Computed values

gas-phase reaction Al(C2H5)F2 → AlF2 + C2H5 by a collision-limit estimate on CCSD(T)//PBE0-D3(BJ) with Lindemann falloff (remark: not checked against measurements) → log₁₀ k_ub (s⁻¹), upper bound at T = 300 °C and p(N₂) = 100 Pa -10.9
the gas-phase reaction Ta((CH3)3CN)(N(CH3)2)3 → Ta(N(CH3)2)3 + (CH3)3CN by a collision-limit estimate on PBE0-D3(BJ) with Lindemann falloff (remark: not checked against measurements; a species has a lower, rearranged form; the products need a change of spin) → log₁₀ k_ub (s⁻¹), upper bound at T = 300 °C and p(N₂) = 100 Pa -33.1
gas-phase reaction CH3C(O)CHCO → CH3C(CH)O + CO by a collision-limit estimate on r²SCAN-D4//PBE0-D3(BJ) with Lindemann falloff (remark: not checked against measurements; a ground state's spin is unsure; the products need a change of spin) → log₁₀ k_ub (s⁻¹), upper bound at T = 300 °C and p(N₂) = 100 Pa -11.9
the gas-phase reaction AlBr3 → AlBr2 + Br by a collision-limit estimate on ωB97M-V//PBE0-D3(BJ) with Lindemann falloff (remark: not checked against measurements) → log₁₀ k_ub (s⁻¹), upper bound at T = 300 °C and p(N₂) = 100 Pa -22.9
the gas-phase reaction Al(iPr-amd)I2 → Al(CH3CH(CH3)NC(CH3)NCHCH3)I2 + CH3, iPr-amd: N,N'-diisopropylacetamidinate by a collision-limit estimate on ωB97M(2)//PBE0-D3(BJ) with Lindemann falloff (remark: not checked against measurements) → log₁₀ k_ub (s⁻¹), upper bound at T = 300 °C and p(N₂) = 100 Pa -10.8
gas-phase reaction Ir(EtCp)(CO)2 → Ir(CO)2 + EtCp by a collision-limit estimate on ωB97M(2)//PBE0-D3(BJ) with Lindemann falloff (remark: not checked against measurements; far from the other functionals; spin-orbit coupling is treated only roughly) → log₁₀ k_ub (s⁻¹), upper bound at T = 300 °C and p(N₂) = 100 Pa -19.5
gas-phase reaction BH2I → BHI + H by a collision-limit estimate on CCSD(T)//PBE0-D3(BJ) with Lindemann falloff (remark: not checked against measurements) → log₁₀ k_ub (s⁻¹), upper bound at T = 300 °C and p(N₂) = 100 Pa -27.2
gas-phase reaction Hdmap → CH3N(CH2)CH3 + CH3CHOH, Hdmap: 1-dimethylamino-2-propanol by a collision-limit estimate on PBE0-D3(BJ) with Lindemann falloff (remark: not checked against measurements) → log₁₀ k_ub (s⁻¹), upper bound at T = 300 °C and p(N₂) = 100 Pa -7.6
gas-phase reaction MoOI2 → MoOI + I by a collision-limit estimate on PBE0-D3(BJ) with Lindemann falloff (remark: not checked against measurements) → log₁₀ k_ub (s⁻¹), upper bound at T = 300 °C and p(N₂) = 100 Pa -14.5
gas-phase reaction Rh(EtCp)(cod) → Rh(CH3)(cod) + cyclo[C(CH2)CHCHCHCH], cod: 1,5-cyclooctadiene by transition-state theory on r²SCAN-D4//PBE0-D3(BJ) with Lindemann falloff (remark: the same calculation in ωB97M-V missed its lab check on main-group rates; the saddle lies below the separated products; a bond opens before this saddle, over an unknown barrier) → log₁₀ k_ub (s⁻¹), upper bound at T = 300 °C and p(N₂) = 100 Pa -10.3
gas-phase reaction BH2Br → BHBr + H by a collision-limit estimate on CCSD(T)//PBE0-D3(BJ) with Lindemann falloff (remark: not checked against measurements) → log₁₀ k_ub (s⁻¹), upper bound at T = 300 °C and p(N₂) = 100 Pa -27.5
gas-phase reaction Al(C2H5)2(EtCp) → Al(C2H5)2 + EtCp by a collision-limit estimate on ωB97M-V//PBE0-D3(BJ) with Lindemann falloff (remark: not checked against measurements) → log₁₀ k_ub (s⁻¹), upper bound at T = 300 °C and p(N₂) = 100 Pa -10.6